With Boltzmann equation in PET-MAD, on a structure that the potential relaxed and DFT didn't, we obtain for monoclinic Ga3O4 (space group P2/m) (temperature: 300) an off-diagonal fraction κ_OD/κ_L at 300 K (phonon Boltzmann transport, MLFF) of 4.00 %, a relative weight of the four-phonon channel in the scattering of phonons that carry heat, from MLIP-based Boltzmann transport at 300 K of 8.0 %, a κ-weighted median phonon MFP (MLIP, BTE, 300 K) of 37.6 nm, a lattice thermal conductivity along the a axis at 300 K from the Boltzmann transport equation with a machine learning interatomic potential of 4.35 W m⁻¹ K⁻¹, a lattice thermal conductivity along the b axis at 300 K from the Boltzmann transport equation with a machine-learning potential of 10.83 W m⁻¹ K⁻¹ and a lattice contribution to the c-axis thermal conductivity at 300 K from Boltzmann transport theory with a machine learning potential (MLP) of 6.73 W m⁻¹ K⁻¹.
With Boltzmann equation in PET-MAD, on a structure that the potential relaxed and DFT didn't, we obtain for tetragonal AlGaBeSe4 (space group I-4) (temperature: 300) an off-diagonal fraction κ_OD/κ_L at 300 K (phonon Boltzmann transport, MLFF) of 0.31 %, a relative weight of the four-phonon channel in the scattering of phonons that carry heat, from MLIP-based Boltzmann transport at 300 K of 4.5 %, a κ-weighted median phonon MFP (MLIP, BTE, 300 K) of 128.5 nm, a lattice thermal conductivity along the a axis at 300 K from the Boltzmann transport equation with a machine learning interatomic potential of 13.77 W m⁻¹ K⁻¹, a lattice thermal conductivity along the b axis at 300 K from the Boltzmann transport equation with a machine-learning potential of 13.77 W m⁻¹ K⁻¹ and a lattice contribution to the c-axis thermal conductivity at 300 K from Boltzmann transport theory with a machine learning potential (MLP) of 14.54 W m⁻¹ K⁻¹.
Calculations on monoclinic FeGeO4H (space group Pm) (temperature: 300, grain: 20) with Boltzmann equation in PET-OMat, on a structure that the potential relaxed and DFT didn't yield an off-diagonal fraction κ_OD/κ_L at 300 K (phonon Boltzmann transport, MLFF) of 1.60 %, a relative weight of the four-phonon channel in the scattering of phonons that carry heat, from MLIP-based Boltzmann transport at 300 K of 3.1 %, a κ-weighted median phonon MFP (MLIP, BTE, 300 K) of 32.9 nm, a lattice thermal conductivity along the a axis at 300 K from the Boltzmann transport equation with a machine learning interatomic potential of 11.97 W m⁻¹ K⁻¹, a lattice thermal conductivity along the b axis at 300 K from the Boltzmann transport equation with a machine-learning potential of 21.67 W m⁻¹ K⁻¹ and a lattice contribution to the c-axis thermal conductivity at 300 K from Boltzmann transport theory with a machine learning potential (MLP) of 11.35 W m⁻¹ K⁻¹.
With Boltzmann equation in PET-MAD, on a structure that the potential relaxed and DFT didn't, we obtain for monoclinic AuSbS2 (space group C2/c) (temperature: 300) an off-diagonal fraction κ_OD/κ_L at 300 K (phonon Boltzmann transport, MLFF) of 24.00 %, a relative weight of the four-phonon channel in the scattering of phonons that carry heat, from MLIP-based Boltzmann transport at 300 K of 12.0 %, a κ-weighted median phonon MFP (MLIP, BTE, 300 K) of 5.8 nm, a lattice thermal conductivity along the a axis at 300 K from the Boltzmann transport equation with a machine learning interatomic potential of 0.46 W m⁻¹ K⁻¹, a lattice thermal conductivity along the b axis at 300 K from the Boltzmann transport equation with a machine-learning potential of 0.33 W m⁻¹ K⁻¹ and a lattice contribution to the c-axis thermal conductivity at 300 K from Boltzmann transport theory with a machine learning potential (MLP) of 0.62 W m⁻¹ K⁻¹.
Calculations on Cs4Hg3Zn3Si2Se12 (space group C2/c) (temperature: 300) with Boltzmann equation in PET-MAD, on a structure that the potential relaxed and DFT didn't yield an off-diagonal fraction κ_OD/κ_L at 300 K (phonon Boltzmann transport, MLFF) of 40.35 %, a relative weight of the four-phonon channel in the scattering of phonons that carry heat, from MLIP-based Boltzmann transport at 300 K of 14.7 %, a κ-weighted median phonon MFP (MLIP, BTE, 300 K) of 15.5 nm, a lattice thermal conductivity along the a axis at 300 K from the Boltzmann transport equation with a machine learning interatomic potential of 0.35 W m⁻¹ K⁻¹, a lattice thermal conductivity along the b axis at 300 K from the Boltzmann transport equation with a machine-learning potential of 0.38 W m⁻¹ K⁻¹ and a lattice contribution to the c-axis thermal conductivity at 300 K from Boltzmann transport theory with a machine learning potential (MLP) of 0.27 W m⁻¹ K⁻¹.
With Boltzmann equation in PET-MAD, on a structure that the potential relaxed and DFT didn't, we obtain for rhombohedral NiCoZrYSb2 (space group R3m) (temperature: 300) an off-diagonal fraction κ_OD/κ_L at 300 K (phonon Boltzmann transport, MLFF) of 1.72 %, a relative weight of the four-phonon channel in the scattering of phonons that carry heat, from MLIP-based Boltzmann transport at 300 K of 5.2 %, a κ-weighted median phonon MFP (MLIP, BTE, 300 K) of 27.3 nm, a lattice thermal conductivity along the a axis at 300 K from the Boltzmann transport equation with a machine learning interatomic potential of 9.79 W m⁻¹ K⁻¹, a lattice thermal conductivity along the b axis at 300 K from the Boltzmann transport equation with a machine-learning potential of 9.79 W m⁻¹ K⁻¹ and a lattice contribution to the c-axis thermal conductivity at 300 K from Boltzmann transport theory with a machine learning potential (MLP) of 7.76 W m⁻¹ K⁻¹.
Calculations on tetragonal BeAs2 (space group I41/amd) (temperature: 300) with Boltzmann equation in PET-MAD, on a structure that the potential relaxed and DFT didn't yield an off-diagonal fraction κ_OD/κ_L at 300 K (phonon Boltzmann transport, MLFF) of 0.30 %, a relative weight of the four-phonon channel in the scattering of phonons that carry heat, from MLIP-based Boltzmann transport at 300 K of 8.1 %, a κ-weighted median phonon MFP (MLIP, BTE, 300 K) of 241.0 nm, a lattice thermal conductivity along the a axis at 300 K from the Boltzmann transport equation with a machine learning interatomic potential of 89.56 W m⁻¹ K⁻¹, a lattice thermal conductivity along the b axis at 300 K from the Boltzmann transport equation with a machine-learning potential of 89.56 W m⁻¹ K⁻¹ and a lattice contribution to the c-axis thermal conductivity at 300 K from Boltzmann transport theory with a machine learning potential (MLP) of 39.49 W m⁻¹ K⁻¹.
With Boltzmann equation in PET-MAD, on a structure that the potential relaxed and DFT didn't, we obtain for Na2MgNbS2F3 (space group P-6m2) (temperature: 300) an off-diagonal fraction κ_OD/κ_L at 300 K (phonon Boltzmann transport, MLFF) of 3.49 %, a relative weight of the four-phonon channel in the scattering of phonons that carry heat, from MLIP-based Boltzmann transport at 300 K of 10.9 %, a κ-weighted median phonon MFP (MLIP, BTE, 300 K) of 14.6 nm, a lattice thermal conductivity along the a axis at 300 K from the Boltzmann transport equation with a machine learning interatomic potential of 7.73 W m⁻¹ K⁻¹, a lattice thermal conductivity along the b axis at 300 K from the Boltzmann transport equation with a machine-learning potential of 7.73 W m⁻¹ K⁻¹ and a lattice contribution to the c-axis thermal conductivity at 300 K from Boltzmann transport theory with a machine learning potential (MLP) of 2.81 W m⁻¹ K⁻¹.
Calculations on trigonal GeW24O50 (space group P3) (temperature: 300, grain: 50) with Boltzmann equation in PET-MAD, on a structure that the potential relaxed and DFT didn't yield an off-diagonal fraction κ_OD/κ_L at 300 K (phonon Boltzmann transport, MLFF) of 3.72 %, a relative weight of the four-phonon channel in the scattering of phonons that carry heat, from MLIP-based Boltzmann transport at 300 K of 1.2 %, a κ-weighted median phonon MFP (MLIP, BTE, 300 K) of 177.0 nm, a lattice thermal conductivity along the a axis at 300 K from the Boltzmann transport equation with a machine learning interatomic potential of 12.55 W m⁻¹ K⁻¹, a lattice thermal conductivity along the b axis at 300 K from the Boltzmann transport equation with a machine-learning potential of 12.55 W m⁻¹ K⁻¹ and a lattice contribution to the c-axis thermal conductivity at 300 K from Boltzmann transport theory with a machine learning potential (MLP) of 17.54 W m⁻¹ K⁻¹.
Calculations on monoclinic Sn2Cu3NaO6 (space group C2/m) (temperature: 300) with Boltzmann equation in PET-MAD, on a structure that the potential relaxed and DFT didn't yield an off-diagonal fraction κ_OD/κ_L at 300 K (phonon Boltzmann transport, MLFF) of 1.64 %, a relative weight of the four-phonon channel in the scattering of phonons that carry heat, from MLIP-based Boltzmann transport at 300 K of 15.2 %, a κ-weighted median phonon MFP (MLIP, BTE, 300 K) of 100.0 nm, a lattice thermal conductivity along the a axis at 300 K from the Boltzmann transport equation with a machine learning interatomic potential of 9.35 W m⁻¹ K⁻¹, a lattice thermal conductivity along the b axis at 300 K from the Boltzmann transport equation with a machine-learning potential of 6.97 W m⁻¹ K⁻¹ and a lattice contribution to the c-axis thermal conductivity at 300 K from Boltzmann transport theory with a machine learning potential (MLP) of 20.65 W m⁻¹ K⁻¹.
Calculations on CaNb2O4 (space group Pmm2) (temperature: 300) with Boltzmann equation in PET-MAD, on a structure that the potential relaxed and DFT didn't yield an off-diagonal fraction κ_OD/κ_L at 300 K (phonon Boltzmann transport, MLFF) of 0.41 %, a relative weight of the four-phonon channel in the scattering of phonons that carry heat, from MLIP-based Boltzmann transport at 300 K of 2.2 %, a κ-weighted median phonon MFP (MLIP, BTE, 300 K) of 54.4 nm, a lattice thermal conductivity along the a axis at 300 K from the Boltzmann transport equation with a machine learning interatomic potential of 39.07 W m⁻¹ K⁻¹, a lattice thermal conductivity along the b axis at 300 K from the Boltzmann transport equation with a machine-learning potential of 9.66 W m⁻¹ K⁻¹ and a lattice contribution to the c-axis thermal conductivity at 300 K from Boltzmann transport theory with a machine learning potential (MLP) of 27.75 W m⁻¹ K⁻¹.
Calculations on monoclinic V2MgO6 (space group C2/c) (temperature: 300) with Boltzmann equation in PET-MAD, on a structure that the potential relaxed and DFT didn't yield an off-diagonal fraction κ_OD/κ_L at 300 K (phonon Boltzmann transport, MLFF) of 40.50 %, a relative weight of the four-phonon channel in the scattering of phonons that carry heat, from MLIP-based Boltzmann transport at 300 K of 24.1 %, a κ-weighted median phonon MFP (MLIP, BTE, 300 K) of 3.9 nm, a lattice thermal conductivity along the a axis at 300 K from the Boltzmann transport equation with a machine learning interatomic potential of 1.33 W m⁻¹ K⁻¹, a lattice thermal conductivity along the b axis at 300 K from the Boltzmann transport equation with a machine-learning potential of 1.50 W m⁻¹ K⁻¹ and a lattice contribution to the c-axis thermal conductivity at 300 K from Boltzmann transport theory with a machine learning potential (MLP) of 1.29 W m⁻¹ K⁻¹.
Calculations on triclinic NiAg2TeO5 (space group P-1) (temperature: 300) with Boltzmann equation in PET-OMat, on a structure that the potential relaxed and DFT didn't yield an off-diagonal fraction κ_OD/κ_L at 300 K (phonon Boltzmann transport, MLFF) of 36.23 %, a relative weight of the four-phonon channel in the scattering of phonons that carry heat, from MLIP-based Boltzmann transport at 300 K of 13.9 %, a κ-weighted median phonon MFP (MLIP, BTE, 300 K) of 1.7 nm, a lattice thermal conductivity along the a axis at 300 K from the Boltzmann transport equation with a machine learning interatomic potential of 0.79 W m⁻¹ K⁻¹, a lattice thermal conductivity along the b axis at 300 K from the Boltzmann transport equation with a machine-learning potential of 0.83 W m⁻¹ K⁻¹ and a lattice contribution to the c-axis thermal conductivity at 300 K from Boltzmann transport theory with a machine learning potential (MLP) of 0.66 W m⁻¹ K⁻¹.
Calculations on In2TeO6 (space group P42/mnm) (temperature: 300) with Boltzmann equation in PET-MAD, on a structure that the potential relaxed and DFT didn't yield an off-diagonal fraction κ_OD/κ_L at 300 K (phonon Boltzmann transport, MLFF) of 2.03 %, a relative weight of the four-phonon channel in the scattering of phonons that carry heat, from MLIP-based Boltzmann transport at 300 K of 5.8 %, a κ-weighted median phonon MFP (MLIP, BTE, 300 K) of 60.2 nm, a lattice thermal conductivity along the a axis at 300 K from the Boltzmann transport equation with a machine learning interatomic potential of 18.58 W m⁻¹ K⁻¹, a lattice thermal conductivity along the b axis at 300 K from the Boltzmann transport equation with a machine-learning potential of 18.58 W m⁻¹ K⁻¹ and a lattice contribution to the c-axis thermal conductivity at 300 K from Boltzmann transport theory with a machine learning potential (MLP) of 18.54 W m⁻¹ K⁻¹.
With Boltzmann equation in PET-MAD, on a structure that the potential relaxed and DFT didn't, we obtain for cubic SnIrTa (space group F-43m) (temperature: 300, grain: 50) an off-diagonal fraction κ_OD/κ_L at 300 K (phonon Boltzmann transport, MLFF) of 0.38 %, a relative weight of the four-phonon channel in the scattering of phonons that carry heat, from MLIP-based Boltzmann transport at 300 K of 4.0 %, a κ-weighted median phonon MFP (MLIP, BTE, 300 K) of 63.9 nm, a lattice thermal conductivity along the a axis at 300 K from the Boltzmann transport equation with a machine learning interatomic potential of 15.20 W m⁻¹ K⁻¹, a lattice thermal conductivity along the b axis at 300 K from the Boltzmann transport equation with a machine-learning potential of 15.20 W m⁻¹ K⁻¹ and a lattice contribution to the c-axis thermal conductivity at 300 K from Boltzmann transport theory with a machine learning potential (MLP) of 15.20 W m⁻¹ K⁻¹.
Calculations on trigonal ordered Mg0.5Zn0.5O (space group P3m1) (temperature: 300, grain: 20) with Boltzmann equation in PET-MAD, on a structure that the potential relaxed and DFT didn't yield an off-diagonal fraction κ_OD/κ_L at 300 K (phonon Boltzmann transport, MLFF) of 0.27 %, a relative weight of the four-phonon channel in the scattering of phonons that carry heat, from MLIP-based Boltzmann transport at 300 K of 6.7 %, a κ-weighted median phonon MFP (MLIP, BTE, 300 K) of 75.4 nm, a lattice thermal conductivity along the a axis at 300 K from the Boltzmann transport equation with a machine learning interatomic potential of 48.87 W m⁻¹ K⁻¹, a lattice thermal conductivity along the b axis at 300 K from the Boltzmann transport equation with a machine-learning potential of 48.87 W m⁻¹ K⁻¹ and a lattice contribution to the c-axis thermal conductivity at 300 K from Boltzmann transport theory with a machine learning potential (MLP) of 37.55 W m⁻¹ K⁻¹.